Simulation summary

Calculations on MnSn2(BO3)2 in C2/m with r2SCAN+SOC yield a magnetic anisotropy energy density of 0.071 MJ/m³ and a magneto-crystalline anisotropy energy E_MCA of 0.064 meV per magnetic atom. Calculations on Al4Pt2V in R-3m, No. 166 with r2SCAN yield a reflectivity at 450 nm of 39 %, a reflectivity at 550 nm of 40 %, a reflectivity at 633 nm of 37 % and a reflectivity at 650 nm of 38 %. Calculations on SnGa2Au2La in P-3m1, No. 164 with r2SCAN yield an average QTAIM atomic volume of La of 22.2 Å3, an average QTAIM atomic volume of Au of 25.3 Å3, an average QTAIM atomic volume of Ga of 17.8 Å3 and an average QTAIM atomic volume of Sn of 21.8 Å3. With r2SCAN, we obtain for Sn2NiCa2 in C2/m, No. 12 a density of states at the Fermi energy of 0.48 per eV per atom. With r2SCAN, we obtain for CuPtPdRh in P4mm, No. 99 a reflectivity at 450 nm of 65 %, a reflectivity at 550 nm of 70 %, a reflectivity at 633 nm of 73 % and a reflectivity at 650 nm of 73 %. Calculations on Sc2NSe in R-3m, No. 166 with r2SCAN yield a reflectivity at 450 nm of 26 %, a reflectivity at 550 nm of 37 %, a reflectivity at 633 nm of 31 % and a reflectivity at 650 nm of 28 %. Calculations on BiPd8As2 in P-1, No. 2 with r2SCAN yield a modulus of the arsenic nuclear quadrupole coupling e²Qq/h of 37.8 MHz and a highest pure quadrupole resonance frequency of arsenic of 19.0 MHz. With r2SCAN+rVV10 shifted to the HSE06 gap, we obtain for SnInCsCl6 in P312, No. 149 a n(0) of 1.76, an ion-clamped dielectric constant of 3.09, an index of refraction n for 589 nm light of 1.80, a long-wavelength birefringence of 0.034, a birefringence Δn at 589 nm of 0.037 and a V-number of 24. Calculations on CaMnCoGe2 in I-4m2 with r2SCAN yield an interband part of Im ε(ω) at a photon energy of 0.5 eV of 19, an interband part of Im ε(ω) at a photon energy of 0.75 eV of 17, an interband part of Im ε(ω) at a photon energy of 1 eV of 18, an interband part of Im ε(ω) at a photon energy of 1.25 eV of 17, an interband part of Im ε(ω) at a photon energy of 1.5 eV of 20 and an interband part of Im ε(ω) at a photon energy of 2 eV of 17. With r2SCAN+rVV10, we obtain for K2PdBr5 in I4mm an E(VB) − E(VB−1) in the spin channel of the valence-band maximum of 0.65 eV. With r2SCAN+rVV10, we obtain for RuInI6 in C2, No. 5 an effective electron mass at 2° to the a* axis of 2.1 m_0, an effective electron mass at 2° to the c direction of 4.6 m_0 and an electron effective mass along b of 5.8 m_0. With r2SCAN, we obtain for Sr2Pd4InSb3 in P-4m2 a CIELAB lightness of 80, an a* of -8, a CIELAB b* of 34 and a C*_ab of 35. Calculations on InAgSc2 in P4/mmm, No. 123 with r2SCAN yield a bulk modulus K of 80 GPa. Calculations on GaAg15Mg4 in P4/mmm, No. 123 with r2SCAN yield a product of resistivity and electron mean free path along the least favourable axis of 10.7 ×10⁻¹⁶ Ω m². Calculations on NiHg4F10 in C2/m, No. 12 with r2SCAN+U yield a Hg 5d PDOS per atom integrated over occupied states of 9.9, a centroid of the occupied Hg 5d PDOS (E_VBM = 0) of -3.85 eV, a Ni 3d PDOS per atom integrated over occupied states of 8.1, a centroid of the occupied Ni 3d PDOS (E_VBM = 0) of -1.95 eV, a F 2p PDOS per atom integrated over occupied states of 5.7 and a centroid of the occupied F 2p PDOS (E_VBM = 0) of -2.69 eV. Calculations on AmLi2Br6 in P-31m, No. 162 with r2SCAN+rVV10 yield a V/N of 27.9 Å3/atom.